Calculated properties

We ran HSE on cadmium replacing titanium (Cd_Ti) in tetragonal strontium titanate (I4/mcm) (total magnetic moment 1 μB for q = +1 and 0 μB for q = 0, metastable configuration at q = 0) (remark: depends on the cell's size; may include a distortion of the host itself; from an extrapolated curve; such values missed their lab check) and found that its Franck–Condon relaxation energy in charge state +1 after a vertical transition from charge state 0 is 1.31 eV and its Huang–Rhys factor for lattice relaxation after the charge-state change 0 → +1, evaluated in charge state +1 is 36.

When one impact of a neutral 25 eV He atom on W(100) without adsorbates (normal incidence, impact parameters 1.16 Å and 1.63 Å to two topmost W atoms, T = 0 K) is calculated with r2SCAN+rVV10 on r2SCAN geometries (remark: not checked against measurements; a longer run might end differently; one trajectory, not a mean), the post-impact energy change, relaxed slab holding the He plus departed species at rest, referenced to the pristine slab plus free projectile is 5.71 eV.

When (001)-oriented polar orthorhombic Hf0.5Zr0.5O2 (space group Pca2_1) between short-circuited oxygen-terminated RuO2(100) electrodes (8 cation planes thick, ordered alloy, rutile RuO2 strained to fit the film, abrupt single-domain model, polarization counted from cubic fluorite, with 1 O added for each outermost cation at its top interface, polarized toward the top interface, at the interface that the polarization points toward) is calculated with r2SCAN+rVV10 (remark: not checked against measurements; the film reconstructed here), the Zr(film)–O(electrode) contacts per unit interface area is 1.3 per nm², the smallest interatomic separation between film-side Zr and electrode-side O is 2.24 Å, the average Zr(film)–O(electrode) contact distance is 2.24 Å, the Zr(film)–Ru(electrode) contacts per unit interface area is 6.3 per nm², the smallest interatomic separation between film-side Zr and electrode-side Ru is 3.24 Å and the average Zr(film)–Ru(electrode) contact distance is 3.52 Å.

We ran binary-encounter-Bethe (BEB) theory on G0W0 levels//ωB97X-D3(BJ) on gaseous CF3CH=CHF (name: (E)-1,3,3,3-tetrafluoropropene) (remark: not checked against measurements) and found that its incident electron energy at maximum ionization cross section is 106 eV.

We ran r²SCAN on an O atom (bonded to 4 In at 2.13 to 2.25 Å) in a-InGaZnO (In:Ga:Zn = 3:1:1) (no defects, quench #8) (remark: such values missed their lab check; a learned potential made the glass; the sign means little, as η is near 1) and found that its C_Q(¹⁷O) is 2.69 MHz and its quadrupolar asymmetry parameter ηQ is 0.97.

We ran HSE06-D3(BJ)//r2SCAN+rVV10 on the reaction Si(SiH3)4(g) → Si(SiH3)3* + SiH3* (dissociative adsorption; the two halves go to facing atoms of two dimer rows) at whichever two nearby dimer atoms give the lowest path (bare Si and bare Si) on 2×1 reconstruction of the clean Si(001) surface (2.36 nm² supercell) (remark: not checked against measurements) and found that its adsorption energy before reaction, E(adsorbed) − E(separated) is -1.19 eV and its E_rxn at the most stable site found (product vs. separated reactants) is -3.43 eV.

We ran r2SCAN with HSE06 band edges + a polaron self-interaction correction on Na on Zn's site in MgZnO2 (Pmc21) (an ordered alloy) (remark: such peaks were too low in GaN; this method missed its lab check on levels) and found that its peak emission energy Eem for electron capture at charge 0 (if radiative) is 1.88 eV.

We ran HSE06-D3(BJ)//r2SCAN+rVV10 with a CCSD(T) cluster correction on the etch step (*N)3Si(NH2) + HCl(g) → (*N)2SiCl(NH2) + *NH (HCl breaking the Si-N back bond) on β-Si3N4(10-10) with 4.5 NH2 and 4.5 NH per nm² (1.32 nm² cell) (remark: not checked against measurements; a proton is already shared or passed in the adsorbed state) and found that its E_ads = E(surface + reactant) − E(surface) − E(reactant) is -1.38 eV.

We ran rev-vdW-DF2 on the reaction Al(CH3CH(CH2)CH3)(dmap)* → Al(CH3CH(CH2)CH3)* + dmap* on Al-terminated Ni2Al3(10-11) (dmap: 1-dimethylamino-2-propoxide) (remark: DFT didn't follow the whole path) and found that its TS Al···O distance (bond cleavage) is 3.31 Å, its absolute value of the transition-state imaginary frequency, frozen slab is 180 cm⁻¹ and its ZPE correction to Ea,fwd is -0.04 eV.

When the carbon–copper complex (C_O–Cu_i) in alpha-alumina (energetically preferred configuration in each charge state) is calculated with DD-r2SCAN (remark: the supercell may bias an open shell's anisotropy; not checked against measurements), the slope of the defect formation energy versus biaxial strain in the (001) plane (tensile positive) for charge state 0 is -278 meV/%, the dE_f/dε for uniaxial stress ∥ [100] (ε > 0 in tension, q = 0, min. over orientations) is -119 meV/% and the dE_f/dε for uniaxial stress ∥ [100] (ε > 0 in tension, q = 0, max. over orientations) is -74 meV/%.

When gaseous WH(PH2)(CO)5 is calculated with ωB97X-D3(BJ) (remark: a species has a lower, rearranged form), the μ is 1.26 D.

When O vacancy with added S near the amorphous HfO2/amorphous In2O3 interface (at a depth of 1.0 Å in amorphous HfO2 from interface 1) is calculated with HISS (remark: one site in one model; includes a wider rearrangement of the stack; its depth differs with its charge; the same calculation in HSE06 missed its lab check), the ε(+6/+2) − E_VBM, a-In2O3 is 1.73 eV.

When the band of the C-H stretch of CH3 bonded to In and Mo (the higher in wavenumber of 2 such; one mode per cell) at the reacting site after the step InMe3 → InMe2* + Me* on uncovered (110) face of molybdenum (1.1 nm² surface cell) is calculated with GGA-PBEsol (remark: such values missed their lab check in r2SCAN+rVV10; the product may have lower forms), the harmonic vibrational frequency is 2965 cm⁻¹.

We ran r2SCAN+rVV10 on EtOH adsorbed on a free monolayer of MoSe2 (molecular adsorption, coverage 0.66 nm⁻²) and found that its closest nonbonded contact between adsorbate O and surface Se is 3.35 Å.

We ran HSE06 ΔSCF on r2SCAN geometries on an O atom (neighbours In at 2.13 Å (which has 5 O), In at 2.16 Å (5 O), In at 2.28 Å (6 O), In at 2.38 Å (5 O); 2.61 Å from the defect) at interstitial H (charge -1; as H on metal; nearest metals In at 1.9 Å, In at 1.9 Å, In at 2.3 Å, In at 3.0 Å and Zn at 3.6 Å) in a-In-Zn-O (cation ratio In:Zn = 5:1) (remark: not checked against measurements; a learned potential made the glass; usually not the lowest form at this charge; without the cell's charged background, about 0.2 eV higher per unit of positive charge) and found that its EB(O 1s) − ⟨EB(O 1s, defect-free film)⟩ is -0.44 eV.

We ran transition-state theory on PBEsol on a single Mn adatom on Ti(0001) with both in-plane lattice constants reduced by 1.5% (remark: not checked against measurements; the adatom is metastable, as it's lower once it enters or rearranges the surface; a lower route may have been missed; the program warned about an electronic state; functionals disagree on its spin) and found that its jump rate per path along the easiest diffusion direction at 25 °C is 4.1e+10 s⁻¹ and its jump rate per path along the easiest diffusion direction at 100 °C is 1.1e+11 s⁻¹.

When the ligand transfer F* + AlH(CH3)2 → H* + AlF(CH3)2, which hands H to the added Al atom (originally bonded to 5 F) on α-AlF3(01-12) with one added AlF3 unit (1.92 nm² cell) is calculated with r2SCAN+rVV10 (remark: not checked against measurements), the energy of the lowest-energy bound state located relative to the separated reactants is -3.10 eV and the ΔEr from the lowest-energy bound state found to the separated products is 2.90 eV.

We ran harmonic transition-state theory on rev-vdW-DF2 on the reaction Ru(PhEt)(chd)* → Ru(cyclo[C(CH2CH2)CHCHCHCHCH])(chd)* + H* on Ru(10-15) precovered with 5.9 CO per nm² (1.69 nm² cell, PhEt: ethylbenzene, chd: 1,3-cyclohexadiene) (remark: this method missed its lab check on clean surfaces' barriers; a bond is so stretched that an adsorbate may be little more than its pieces; an adsorbate's ring lies on the surface, and has nearly left its metal; may be too fast, as any rise to the separated fragments isn't counted) and found that its log10 of the forward rate constant in s⁻¹ at 200 °C is 5.3, its log10 of the forward rate constant in s⁻¹ at 300 °C is 6.6 and its log10 of the forward rate constant in s⁻¹ at 400 °C is 7.5.

When gaseous SiCl4(NHMe2) (name: tetrachloro(dimethylamine)silicon) is calculated with binary-encounter-Bethe (BEB) theory on Hartree-Fock orbitals with an ωB97M-V threshold (remark: this method missed its lab check), the peak electron-impact TICS is 22.5 Å².

We ran DD-r2SCAN on the zinc–vacancy complex (Zn_Ga–V_As) in GaAs (gallium arsenide) (μ_tot(q = -1) = 1 μB, μ_tot(q = -2) = 0 μB) (remark: one charge is never the lowest (negative U); one vibration describes it poorly; such values missed their lab check) and found that its Huang–Rhys factor for lattice relaxation after the charge-state change -2 → -1, evaluated in charge state -1 is 46, its ħΩ (charge -1, -1/-2 configuration coordinate) is 9 meV, its Huang–Rhys factor for lattice relaxation after the charge-state change -1 → -2, evaluated in charge state -2 is 38, its ħΩ (charge -2, -1/-2 configuration coordinate) is 13 meV and its full width at half maximum of the emission band at 0 K for hole capture at charge -2 is 0.11 eV.

We ran ωB97M-V/SMD//B3LYP-D4 on the intermediate in the aqueous cleavage of the Si-Si bond of SiH(SiH3)2-SiH3 (a cluster model of silicon) by water (6 further explicit waters, in pure water, associative path; at this point: adduct) and found that its Si-Si WBO (bond to leaving group) is 0.96, its charge of the central Si in Knizia's intrinsic atomic orbital scheme is 0.36 e, its IAO charge q(Si) of the leaving atom is 0.34 e and its Si-O WBO (newly formed bond) is 0.36.

We ran HSE06 ΔSCF on r2SCAN geometries on the metal atom (of those within 4 Å) whose 1s level changes most at interstitial H (charge +1) in amorphous In-Ga-Zn oxide (In:Ga:Zn = 2:1:3) (remark: not checked against measurements; a learned potential made the glass; some sites include a lasting rearrangement of the glass) and found that its 1σ scatter in ΔEB(Ga 2p) over 4 sites where the atom is Ga is 0.22 eV and its 1σ scatter in ΔEB(In 3d) over 12 sites where the atom is In is 0.34 eV.

We ran r²SCAN on an O atom (bonded to 2 In and 2 Zn; 3.84 Å from the defect) at an O vacancy with one H 2.5 Å away (charge -1; as H on metal; the missing O was bonded to 4 In; the metals nearest to the vacant site are In at 1.9 Å, In at 2.0 Å, In at 2.0 Å, In at 2.4 Å and In at 3.7 Å) in a-InGaZnO (In:Ga:Zn = 4:1:1) (remark: not checked against measurements; a learned potential made the glass; the structure isn't a minimum in HSE06; it may ionize in a larger cell; metals trap two of the electrons, and in HSE06 such forms are almost never as stable as charge +1; includes a lasting rearrangement of the glass; without the cell's charged background, about 0.2 eV higher per unit of positive charge; with the core hole its sign may differ) and found that its ΔEB(O 1s, initial state) with respect to the pristine-film O average is -0.01 eV and its ΔEB(O 1s, initial state) with respect to the same site in the defect-free cell is -0.17 eV.

We ran HSE06 ΔSCF on an O atom (bonded to 4 Al at 1.84 to 1.90 Å; 4.4 Å from the defect's centre; 3.5 Å into the amorphous Al2O3 from the interface) at an O vacancy (charge +2; 5.1 Å into the amorphous Al2O3 from the interface) in a stack of a-HfO2/a-Al2O3 stack (remark: atoms' shifts narrowly missed their lab check; one small model of the interface; includes a wider rearrangement of the stack) and found that its ΔEB(O 1s) relative to the same atom in the defect-free system is 2.13 eV.